Relaxed structures from a DFT study of an ordered monolayer of the sulfonic acid C18H38O3S (R-SO3H → RSO3* + H*, R = octadecyl, H* on a surface anion) on bare AlN(10-10)

They can include metastable forms, forms that only their symmetry keeps from distorting, and reference structures, such as a clean host or a free molecule. Many lattices were held, and may come from another functional. Learned potentials proposed many of the starting structures, and made any amorphous part.

A slab (24 Al, 36 C, 76 H, 24 N, 6 O and 2 S atoms), relaxed in rev-vdW-DF2 with the first 24 atoms held:
168
Lattice="-7.8182 1.4622 0 -0.3952 -5.8486 0 0 0 54" pbc="T T F"
N -2.651 -4.917 1
N -7.731 -1.993 1
N -4.993 -0.531 1
Al -6.907 -3.536 1.201
Al -4.17 -2.074 1.201
Al -1.432 -0.612 1.201
Al -1.557 -3.671 1.763
N -5.19 -3.458 1.84
N -2.452 -1.996 1.84
Al -6.638 -0.746 1.763
Al -3.9 0.716 1.763
N -7.532 0.928 1.84
N -1.293 -4.165 3.64
N -6.374 -1.241 3.64
N -3.636 0.221 3.64
Al -0.405 -5.829 3.68
Al -5.485 -2.905 3.68
Al -2.747 -1.443 3.68
Al -2.936 -4.384 4.512
N -6.57 -4.168 4.535
Al -0.198 -2.921 4.512
N -3.832 -2.706 4.535
N -1.094 -1.244 4.535
Al -5.279 0.003 4.512
N -2.663 -4.894 6.343
Al -6.848 -3.645 6.348
Al -4.109 -2.18 6.341
N -7.75 -1.971 6.336
Al -1.375 -0.721 6.343
N -5.005 -0.503 6.329
Al -4.315 -5.101 7.233
N -5.192 -3.425 7.223
N -2.459 -1.979 7.247
Al -6.657 -0.712 7.223
N -7.563 0.963 7.238
Al -1.563 -3.66 7.258
Al -5.527 -2.936 9.038
Al -2.746 -1.435 9.026
N -6.374 -1.241 9.01
Al -8.161 -4.363 9.076
N -1.294 -4.169 9.119
N -3.635 0.215 9.055
Al -2.971 -4.373 9.93
N -6.554 -4.166 9.884
N -3.826 -2.714 9.858
Al -7.966 -1.461 9.94
N -1.086 -1.277 9.887
Al -5.334 0.079 9.876
H -4.011 -2.43 10.831
H -1.134 -0.964 10.872
O -5.156 -0.775 11.529
O -3.106 -4.668 11.712
O -7.526 -1.383 11.761
O -0.99 -5.604 12.456
S -6.198 -1.301 12.486
S -2.346 -5.296 12.886
O -5.82 -2.546 13.098
H -6.429 0.922 13.122
O -2.721 -0.55 13.437
H -2.099 -3.048 13.516
C -6.269 -0.006 13.694
C -2.27 -3.973 14.091
H -5.231 -0.016 14.074
H -4.4 -3.729 14.346
H -0.493 -1.597 14.371
H -1.362 -4.19 14.679
C -7.298 -0.17 14.803
C -3.508 -3.87 14.975
H -7.419 -3.925 15.246
H -7.178 -1.146 15.308
H -3.237 -1.767 15.356
H -3.638 -4.814 15.535
C -7.125 0.975 15.809
C -3.379 -2.692 15.942
H -5.502 -2.421 16.252
H -1.412 -0.271 16.255
H -6.168 0.849 16.352
H -2.466 -2.814 16.557
C -0.457 -0.361 16.807
C -4.585 -2.526 16.864
H -0.558 -4.094 17.142
H -4.316 -0.405 17.176
H -0.541 -1.291 17.403
H -4.725 -3.442 17.471
C -0.689 -5.015 17.747
C -4.442 -1.319 17.79
H -2.799 -4.714 18.127
H -6.554 -1.02 18.166
H -7.57 -3.662 18.326
H -3.508 -1.416 18.376
C -1.862 -4.819 18.707
C -5.617 -1.127 18.746
H -1.564 -2.698 19.008
H -5.323 0.993 19.055
H -1.594 0.117 19.323
H -5.745 -2.042 19.359
C -1.694 -3.609 19.626
C -5.448 0.078 19.669
H -3.804 -3.298 20.006
H -7.555 0.378 20.067
H -0.757 -3.713 20.206
H -4.506 -0.028 20.242
C -2.866 -3.403 20.586
C -6.612 0.276 20.638
H -6.706 -3.452 20.933
H -2.569 -1.281 20.883
H -2.995 -4.313 21.205
H -6.732 -0.636 21.256
C -2.695 -2.191 21.501
C -6.831 -4.362 21.553
H -4.802 -1.877 21.893
H -1.118 -5.514 21.951
H -5.888 -4.467 22.124
H -1.755 -2.295 22.077
C -7.994 -4.157 22.522
C -3.862 -1.986 22.467
H -7.684 -2.037 22.817
H -3.554 0.134 22.77
H -3.99 -2.897 23.084
H -7.723 0.781 23.141
C -7.813 -2.947 23.436
C -3.682 -0.778 23.386
H -2.098 -4.081 23.834
H -5.786 -0.455 23.787
H -6.871 -3.056 24.009
H -2.74 -0.887 23.958
C -1.157 -4.199 24.406
C -4.844 -0.571 24.357
H -4.919 -4.302 24.667
H -0.83 -2.084 24.717
H -1.291 -5.113 25.019
H -4.975 -1.484 24.971
C -0.965 -2.998 25.329
C -4.655 0.633 25.28
H -3.063 -2.649 25.74
H -6.754 0.976 25.695
H -3.711 0.515 25.847
H -7.84 -1.657 25.897
C -2.121 -2.784 26.305
C -5.81 0.844 26.258
H -5.86 -2.895 26.582
H -1.767 -0.675 26.63
H -2.262 -3.701 26.911
H -5.948 -0.074 26.864
C -5.993 -3.812 27.19
C -1.906 -1.592 27.237
H -8.081 -3.44 27.635
H -5.043 -3.945 27.743
H -3.994 -1.217 27.677
H -0.958 -1.728 27.792
C -7.132 -3.593 28.186
C -3.046 -1.368 28.23
H -6.741 -1.495 28.515
H -3.047 -5.119 28.55
H -7.279 -4.512 28.788
H -3.195 -2.285 28.835
C -6.889 -2.409 29.122
C -2.803 -0.181 29.161
H -1.162 -3.471 29.604
H -4.895 0.229 29.634
H -5.938 -2.566 29.665
H -1.855 -0.338 29.707
C -8.022 -2.182 30.122
C -3.939 0.054 30.156
H -4.137 -4.921 30.798
H -0.336 -4.522 30.776
H -7.825 -1.311 30.767
H -4.077 -0.821 30.813

A slab (24 Al, 36 C, 76 H, 24 N, 6 O and 2 S atoms), relaxed in rev-vdW-DF2 with the first 24 atoms held:
168
Lattice="-7.8182 1.4622 0 -0.3952 -5.8486 0 0 0 54" pbc="T T F"
N -2.651 -4.917 1
N -7.731 -1.993 1
N -4.993 -0.531 1
Al -6.907 -3.536 1.201
Al -4.17 -2.074 1.201
Al -1.432 -0.612 1.201
Al -1.557 -3.671 1.763
N -5.19 -3.458 1.84
N -2.452 -1.996 1.84
Al -6.638 -0.746 1.763
Al -3.9 0.716 1.763
N -7.532 0.928 1.84
N -1.293 -4.165 3.64
N -6.374 -1.241 3.64
N -3.636 0.221 3.64
Al -0.405 -5.829 3.68
Al -5.485 -2.905 3.68
Al -2.747 -1.443 3.68
Al -2.936 -4.384 4.512
N -6.57 -4.168 4.535
Al -0.198 -2.921 4.512
N -3.832 -2.706 4.535
N -1.094 -1.244 4.535
Al -5.279 0.003 4.512
N -2.667 -4.898 6.327
Al -4.113 -2.174 6.34
N -7.739 -1.97 6.344
Al -1.378 -0.726 6.339
N -5.009 -0.499 6.334
Al -6.846 -3.651 6.355
Al -4.315 -5.096 7.227
Al -1.568 -3.661 7.23
N -5.19 -3.411 7.238
N -2.465 -1.981 7.247
N -7.566 0.945 7.227
Al -6.646 -0.716 7.255
N -1.31 -4.183 9.049
Al -2.747 -1.448 9.032
N -3.631 0.212 9.031
Al -8.18 -4.377 9.05
Al -5.522 -2.919 9.066
N -6.347 -1.218 9.091
N -6.588 -4.142 9.845
Al -2.951 -4.385 9.888
N -3.82 -2.727 9.91
Al -7.991 -1.515 9.93
N -1.075 -1.295 9.891
Al -5.315 0.145 9.908
H -4.013 -2.472 10.893
H -1.191 -1.029 10.882
O -2.903 -4.943 11.648
O -7.979 -1.869 11.683
O -4.758 -0.087 11.696
S -3.445 -0.009 12.416
O -5.789 -2.639 12.529
O -2.846 -1.298 12.666
S -7.212 -2.559 12.814
O -7.872 -3.796 13.196
H -4.344 -3.945 13.619
H -7.283 -0.355 13.617
C -4.152 -4.982 13.938
C -7.434 -1.33 14.111
H -4.704 0.45 14.319
H -2.027 -5.147 14.389
H -0.672 -2.86 14.425
H -5.429 -1.572 14.832
C -2.99 -5.138 14.931
H -2.796 -1.43 15.186
C -6.449 -1.537 15.255
H -6.729 -3.678 15.454
H -2.982 -4.231 15.563
C -2.716 -0.53 15.824
H -6.491 -0.642 15.904
C -6.673 -2.787 16.105
H -0.604 -0.788 16.218
H -3.659 -0.47 16.402
H -4.589 -3.037 16.602
H -7.653 -2.722 16.616
C -1.545 -0.698 16.793
C -5.559 -2.972 17.131
H -1.815 -2.824 17.106
H -1.438 0.219 17.407
H -5.441 0.748 17.378
C -1.708 -1.906 17.72
H -5.488 -2.069 17.77
C -5.734 -4.201 18.016
H -7.425 -0.746 18.156
H -2.658 -1.808 18.281
H -3.631 -4.507 18.421
H -6.683 -4.122 18.579
C -0.558 -2.096 18.71
C -4.576 -4.403 18.989
H -0.874 -4.214 19.032
H -0.444 -1.178 19.319
H -4.487 -0.674 19.287
H -4.455 -3.491 19.607
C -0.748 -3.296 19.641
C -4.361 0.238 19.904
H -6.467 -2.162 20.062
H -1.694 -3.178 20.204
H -2.258 -0.084 20.299
H -5.303 0.347 20.476
C -7.412 -2.038 20.625
C -3.198 0.036 20.872
H -7.745 -4.152 20.954
H -3.523 -2.077 21.192
H -7.281 -1.12 21.231
H -3.46 -4.895 21.479
C -7.606 -3.234 21.559
C -3.388 -1.16 21.8
H -5.505 -3.574 21.964
H -0.728 -4.568 22.13
H -1.287 -1.493 22.202
H -4.329 -1.037 22.37
C -6.446 -3.444 22.533
C -2.228 -1.366 22.772
H -6.389 0.292 22.866
H -2.568 -3.476 23.094
H -6.305 -2.526 23.137
H -2.092 -0.447 23.377
C -6.643 -4.637 23.47
C -2.428 -2.559 23.701
H -4.543 -4.983 23.877
H -7.188 1.343 24.04
H -0.331 -2.907 24.11
H -3.37 -2.43 24.269
C -5.484 -4.849 24.444
C -1.273 -2.773 24.676
H -5.436 -1.111 24.776
H -1.63 -4.88 25.001
H -5.341 -3.931 25.048
H -1.131 -1.855 25.282
C -5.295 -0.192 25.38
C -1.485 -3.964 25.608
H -3.199 -0.552 25.804
H -6.238 -0.056 25.944
H -7.212 -2.875 26.027
H -2.428 -3.826 26.171
C -4.144 -0.409 26.364
C -0.336 -4.185 26.589
H -4.504 -2.516 26.698
H -0.324 -0.437 26.929
H -4 0.51 26.965
H -8.002 -1.802 27.187
C -4.368 -1.596 27.301
C -0.567 -5.367 27.529
H -2.285 -1.976 27.764
H -5.321 -1.454 27.848
H -6.302 -4.301 27.962
H -1.512 -5.214 28.085
C -3.237 -1.817 28.306
C -7.244 -4.135 28.519
H -3.63 -3.914 28.64
H -3.09 -0.897 28.905
H -7.276 -0.376 28.855
H -7.083 -3.217 29.118
C -3.493 -2.997 29.244
C -7.099 0.534 29.459
H -1.409 -3.39 29.763
H -4.453 -2.838 29.771
H -5.007 0.09 29.899
H -0.217 -0.752 30.02
C -2.376 -3.216 30.263
C -5.95 0.285 30.436
H -2.582 -4.084 30.91
H -2.256 -2.334 30.914
H -6.18 -4.687 31.085
H -6.152 -0.58 31.088

A slab (24 Al, 36 C, 76 H, 24 N, 6 O and 2 S atoms), relaxed in rev-vdW-DF2 with the first 24 atoms held:
168
Lattice="8.2133 4.3864 0 -2.3426 4.3864 0 0 0 54" pbc="T T F"
N 0.482 2.393 1
N 3.22 3.856 1
N 5.958 5.318 1
Al 1.306 0.851 1.201
Al 4.044 2.313 1.201
Al 6.782 3.775 1.201
Al -1.162 2.178 1.763
Al 1.576 3.64 1.763
N -2.057 3.853 1.84
Al 4.313 5.102 1.763
N 0.681 5.315 1.84
N 3.419 6.777 1.84
N -0.898 1.683 3.64
N 1.839 3.146 3.64
N 4.577 4.608 3.64
Al -0.01 0.019 3.68
Al 2.728 1.481 3.68
Al 5.466 2.944 3.68
Al 0.197 2.927 4.512
Al 2.935 4.389 4.512
N -0.699 4.605 4.535
Al 5.672 5.851 4.512
N 2.039 6.067 4.535
N 4.776 7.529 4.535
Al 4.101 2.206 6.339
N 0.467 2.413 6.33
Al 6.839 3.67 6.343
N 3.216 3.885 6.334
N 5.94 5.344 6.344
Al 1.365 0.735 6.351
Al -1.171 2.211 7.248
Al 1.56 3.662 7.224
Al 4.301 5.128 7.243
N 0.684 5.346 7.224
N 6.125 8.261 7.236
N 3.403 6.805 7.258
Al 5.46 2.949 9.039
N 1.854 3.131 9.016
Al 0.342 5.812 9.047
Al 0.053 0.045 9.063
N -0.892 1.686 9.065
N 4.578 4.617 9.099
Al 0.185 3 9.911
Al 2.905 4.369 9.9
N -0.685 4.576 9.859
Al 5.687 5.898 9.93
N 2.056 6.04 9.899
N 4.77 7.54 9.897
H 1.906 6.285 10.89
H 4.598 7.836 10.871
O 2.942 3.714 11.623
O 0.703 2.699 11.713
O 6.097 5.61 11.664
S 2.043 2.759 12.389
O 2.67 1.478 12.58
O 3.957 6.162 12.746
S 5.373 5.944 12.996
H 5.574 8.304 13.014
H -1.063 3.094 13.233
C 6.097 7.496 13.55
H 1.514 4.572 13.745
O 5.753 4.921 13.949
C 1.79 3.531 13.969
H 3.937 3.655 14.231
H 0.924 3.007 14.409
C 3.045 3.418 14.831
H -0.68 4.715 15.097
C 5.947 7.613 15.069
H 3.159 2.378 15.181
H 4.877 7.585 15.34
H 0.061 0.972 15.496
H 6.417 6.725 15.528
C -1.613 4.489 15.648
H 2.846 5.409 15.646
C 2.989 4.377 16.023
H 5.123 4.559 16.191
H 2.113 4.145 16.662
C 4.272 4.319 16.852
H 2.622 1.419 17.114
C -1.285 4.313 17.134
H 4.434 3.281 17.203
H -0.648 3.411 17.238
H 4.033 6.29 17.719
H 6.002 8.479 17.698
C 1.786 1.111 17.771
H 1.107 1.985 17.832
C 4.281 5.263 18.054
H 6.41 5.628 18.053
H 3.488 4.97 18.771
C 5.635 5.277 18.764
H 5.915 4.238 19.028
H 3.905 2.288 19.073
H 0.674 4.298 19.075
C 0.005 5.178 19.158
C 3.126 1.95 19.783
H -0.818 4.874 19.834
H 5.38 7.177 19.776
H 2.448 2.815 19.927
H -0.414 2.168 19.964
C 5.679 6.139 20.025
H 4.928 5.767 20.75
C 7.058 6.151 20.682
H 7.369 5.107 20.886
H 5.35 3.09 20.983
H 2.119 5.114 20.965
C 1.447 5.983 21.114
C 4.591 2.752 21.715
H -1.411 3.611 21.787
H 0.676 5.654 21.838
H 1.026 3 21.882
H 3.917 3.617 21.877
C -1.09 2.567 21.981
C 0.304 2.576 22.606
H 6.396 6.539 22.705
H 0.628 1.531 22.784
H 6.826 3.908 22.903
H 3.621 5.925 22.865
C 2.939 6.783 23.03
C 6.072 3.557 23.635
H 0.053 4.399 23.745
H 2.5 3.802 23.79
H 5.389 4.413 23.805
H 2.183 6.436 23.761
C 0.386 3.357 23.917
C 1.789 3.371 24.522
H -0.325 2.925 24.647
H 2.123 2.327 24.693
H 0.09 0.333 24.824
H 5.112 6.731 24.776
C 4.426 7.586 24.947
C 7.555 4.36 25.556
H 3.993 4.601 25.715
H 1.547 5.192 25.665
H 6.868 5.211 25.735
H 3.672 7.231 25.677
C 1.879 4.148 25.834
C 3.282 4.159 26.44
H 3.618 3.115 26.6
H 1.168 3.716 26.565
H 1.572 1.141 26.736
H -1.605 3.151 26.685
C 5.917 8.386 26.864
C 0.826 0.779 27.47
H 0.133 1.626 27.644
H 3.042 5.971 27.597
H 5.17 8.023 27.596
H 5.478 5.371 27.689
C 3.362 4.923 27.762
C 4.754 4.915 28.392
H 5.084 3.867 28.537
H 2.634 4.492 28.475
H -0.106 3.98 28.605
H 3.047 1.968 28.653
C -0.808 4.818 28.78
C 2.297 1.611 29.383
H 1.594 2.451 29.539
H -1.55 4.447 29.513
H 4.456 6.688 29.591
C 4.818 5.651 29.731
H 6.935 6.167 29.652
C 6.222 5.674 30.334
H 4.113 5.178 30.44
H 6.591 4.651 30.518
H 1.367 4.836 30.577
C 0.644 5.66 30.705
H 3.536 2.138 31.11
H 6.247 6.216 31.292
H -0.091 5.341 31.463

A slab (16 Al, 18 C, 38 H, 16 N, 3 O and 1 S atoms), relaxed in rev-vdW-DF2 with the first 16 atoms held:
92
Lattice="-5.0804 2.9243 0 -0.3952 -5.8486 0 0 0 54" pbc="T T F"
N -4.994 -0.531 1
N -2.256 0.931 1
Al -4.17 -2.074 1.201
Al -1.432 -0.612 1.201
Al -1.557 -3.671 1.763
N -2.452 -1.996 1.84
Al -3.9 0.716 1.763
N -4.794 2.39 1.84
N -1.293 -4.165 3.64
N -3.636 0.221 3.64
Al -0.405 -5.829 3.68
Al -2.747 -1.443 3.68
Al -2.936 -4.384 4.512
Al -0.198 -2.921 4.512
N -3.832 -2.706 4.535
N -1.094 -1.244 4.535
Al -1.374 -0.717 6.344
N -5.002 -0.512 6.336
N -2.276 0.956 6.336
Al -4.109 -2.19 6.35
Al -1.575 -3.64 7.22
N -2.46 -1.957 7.239
Al -3.915 0.734 7.247
N -4.814 2.404 7.236
N -1.297 -4.177 9.015
Al -5.433 -2.9 9.051
Al -2.781 -1.483 9.065
N -3.638 0.211 9.101
Al -2.971 -4.291 9.863
Al -0.222 -2.955 9.906
N -3.835 -2.703 9.909
N -1.075 -1.273 9.88
H -1.221 -0.954 10.848
O -1.996 1.021 11.589
O -0.415 -3.342 11.731
H -2.909 -2.212 12.325
S -1.491 -4.049 12.525
C -2.567 -2.799 13.199
O -0.935 -4.881 13.556
H -3.44 -3.373 13.557
H -1.041 -1.449 13.96
H -3.211 -0.245 13.956
C -1.951 -1.962 14.314
C -2.977 -0.929 14.795
H -3.928 -1.442 15.032
H -1.654 -2.622 15.15
H -3.724 1.62 15.55
H -1.546 0.359 15.785
C -2.516 -0.12 16.007
C -3.537 0.946 16.41
H -4.511 0.46 16.621
H -2.342 -0.805 16.861
H -4.655 -2.301 17.123
H -2.522 -3.605 17.415
C -3.113 1.78 17.618
C -4.516 -2.98 17.987
H -5.111 2.406 18.168
H -2.956 1.112 18.488
H -5.206 -0.371 18.699
H -3.106 -1.72 19.044
C -4.107 -2.164 19.214
C -5.099 -1.054 19.565
H -1.022 -4.42 19.725
H -3.993 -2.841 20.083
H -0.707 -1.374 20.284
H -3.693 0.193 20.64
C -4.698 -0.246 20.799
C -0.609 -2.06 21.148
H -1.614 -2.501 21.301
H -4.594 -0.931 21.664
H -1.31 0.537 21.877
H -4.287 2.107 22.234
C -0.211 -1.259 22.387
C -1.203 -0.15 22.74
H -2.207 -0.593 22.896
H -5.191 0.977 23.249
H -2.325 -3.419 23.483
H -5.282 -1.817 23.814
C -1.198 -5.198 23.979
C -2.2 -4.103 24.346
H -2.801 1.291 24.516
H -0.679 -0.038 24.837
H -2.865 -1.495 25.019
H -0.787 -2.865 25.426
C -1.8 -3.29 25.578
C -2.778 -2.159 25.9
H -3.787 -2.585 26.059
H -1.716 -3.964 26.453
H -1.367 -0.898 26.987
C -2.37 -1.336 27.122
H -3.074 -0.508 27.308
H -2.338 -1.962 28.029

A slab (16 Al, 18 C, 38 H, 16 N, 3 O and 1 S atoms), relaxed in rev-vdW-DF2 with the first 16 atoms held:
92
Lattice="-5.0804 2.9243 0 -0.3952 -5.8486 0 0 0 54" pbc="T T F"
N -4.994 -0.531 1
N -2.256 0.931 1
Al -4.17 -2.074 1.201
Al -1.432 -0.612 1.201
Al -1.557 -3.671 1.763
N -2.452 -1.996 1.84
Al -3.9 0.716 1.763
N -4.794 2.39 1.84
N -1.293 -4.165 3.64
N -3.636 0.221 3.64
Al -0.405 -5.829 3.68
Al -2.747 -1.443 3.68
Al -2.936 -4.384 4.512
Al -0.198 -2.921 4.512
N -3.832 -2.706 4.535
N -1.094 -1.244 4.535
Al -4.107 -2.187 6.348
Al -1.375 -0.719 6.344
N -5.009 -0.512 6.337
N -2.268 0.959 6.333
Al -1.571 -3.652 7.247
N -2.453 -1.973 7.235
Al -3.917 0.749 7.219
N -4.82 2.422 7.241
Al -2.783 -1.482 9.046
N -3.629 0.218 9.015
N -1.298 -4.176 9.103
Al -5.429 -2.896 9.069
Al -3.005 -4.313 9.89
N -3.826 -2.701 9.916
N -1.083 -1.271 9.868
Al -5.252 0.005 9.883
H -1.219 -0.971 10.843
O -2.527 0.73 11.631
O -4.874 -0.055 11.698
H -2.955 -1.944 12.292
S -3.652 0.264 12.529
C -3.194 -1.328 13.18
H -4.148 -1.715 13.58
O -3.939 1.201 13.581
H -1.173 -0.878 13.85
H -1.495 -3.344 13.898
C -2.109 -1.303 14.251
C -1.864 -2.735 14.746
H -2.828 -3.188 15.038
H -2.433 -0.658 15.087
H -5.408 -1.956 15.431
H -5.005 0.557 15.637
C -0.882 -2.841 15.912
C -0.639 -4.296 16.321
H -1.594 -4.75 16.652
H -1.272 -2.274 16.78
H -4.158 -3.592 16.938
H -3.708 -1.113 17.078
C -4.67 -1.544 17.42
C -4.458 -3.003 17.828
H -5.03 2.418 18.158
H -4.965 -0.95 18.307
H -2.551 0.598 18.458
H -2.45 -2.774 18.603
C -3.42 -3.192 18.934
C -2.831 1.197 19.346
H -3.799 0.783 19.693
H -3.715 -2.596 19.819
H -1.317 -1.059 19.968
H -1.205 -4.436 20.086
C -1.778 1.004 20.437
C -1.587 -0.454 20.856
H -2.553 -0.861 21.214
H -2.449 -4.24 21.323
H -5.148 0.213 21.493
H -5.035 -3.164 21.578
C -0.526 -0.642 21.94
C -0.337 -2.096 22.373
H -1.302 -2.498 22.737
H -0.793 -0.029 22.822
H -3.928 -1.428 23.055
H -3.385 1.037 23.084
C -4.355 0.655 23.458
C -4.182 -0.79 23.924
H -5.151 -1.17 24.304
H -4.614 1.292 24.326
H -2.692 -3.038 24.578
H -2.146 -0.577 24.631
C -3.115 -0.963 25.006
C -2.941 -2.414 25.456
H -3.911 -2.794 25.831
H -3.374 -0.335 25.881
H -0.887 -2.246 26.172
C -1.871 -2.591 26.531
H -1.766 -3.646 26.829
H -2.115 -2.01 27.435

A slab (16 Al, 18 C, 38 H, 16 N, 3 O and 1 S atoms), relaxed in rev-vdW-DF2 with the first 16 atoms held:
92
Lattice="-5.0804 2.9243 0 -0.3952 -5.8486 0 0 0 54" pbc="T T F"
N -4.994 -0.531 1
N -2.256 0.931 1
Al -4.17 -2.074 1.201
Al -1.432 -0.612 1.201
Al -1.557 -3.671 1.763
N -2.452 -1.996 1.84
Al -3.9 0.716 1.763
N -4.794 2.39 1.84
N -1.293 -4.165 3.64
N -3.636 0.221 3.64
Al -0.405 -5.829 3.68
Al -2.747 -1.443 3.68
Al -2.936 -4.384 4.512
Al -0.198 -2.921 4.512
N -3.832 -2.706 4.535
N -1.094 -1.244 4.535
Al -1.375 -0.718 6.341
N -5 -0.51 6.338
N -2.272 0.958 6.333
Al -4.11 -2.191 6.35
Al -1.574 -3.639 7.221
N -2.461 -1.957 7.24
Al -3.908 0.737 7.248
N -4.816 2.402 7.234
N -1.298 -4.176 9.018
Al -5.445 -2.905 9.045
Al -2.778 -1.479 9.067
N -3.615 0.225 9.103
Al -2.965 -4.261 9.883
N -3.852 -2.689 9.897
N -1.07 -1.292 9.889
Al -5.274 -0.048 9.9
H -1.253 -1 10.859
O -2.401 -4.66 11.645
O -0.259 -3.421 11.705
H -4.952 -3.067 12.247
S -1.282 -4.164 12.534
C -0.52 -5.684 13.09
H -0.975 -0.537 13.178
O -1.74 -3.362 13.636
H -3.62 1.206 14.049
H -3.906 -2.104 14.277
C -4.84 -2.677 14.41
C -4.128 1.743 14.872
H -5.077 1.201 15.045
H -0.371 -5.08 15.167
H -2.348 -0.218 15.599
H -2.737 -3.573 15.966
C -3.255 1.674 16.124
C -2.862 0.236 16.47
H -3.777 -0.37 16.625
H -3.79 2.13 16.98
H -1.086 -1.79 17.179
H -1.433 -5.139 17.535
C -1.962 0.121 17.7
C -1.592 -1.322 18.047
H -2.518 -1.909 18.206
H -2.466 0.589 18.569
H -4.896 -0.424 18.747
H -4.853 2.072 19.127
C -0.697 -1.445 19.281
C -0.323 -2.888 19.619
H -1.247 -3.48 19.774
H -1.207 -0.985 20.15
H -3.621 -1.992 20.316
H -3.583 0.503 20.695
C -4.506 -0.09 20.85
C -4.131 -1.534 21.187
H -5.053 -2.127 21.342
H -5.015 0.368 21.721
H -2.345 -3.56 21.893
H -2.313 -1.062 22.265
C -3.235 -1.657 22.419
C -2.857 -3.099 22.761
H -3.779 -3.693 22.916
H -3.746 -1.198 23.289
H -1.11 -5.139 23.495
H -1.032 -2.637 23.83
C -1.963 -3.215 23.996
C -1.607 -4.656 24.361
H -2.143 0.618 24.534
H -2.466 -2.733 24.856
H -4.49 2.112 25.035
H -4.865 -1.252 25.432
C -0.704 -4.777 25.589
C -5.001 2.552 25.912
H -0.839 -0.97 26.057
H -1.213 -4.328 26.465
H -3.573 -2.841 27.022
C -4.502 -3.423 27.144
H -3.823 1.378 27.333
H -5.012 -3.045 28.045
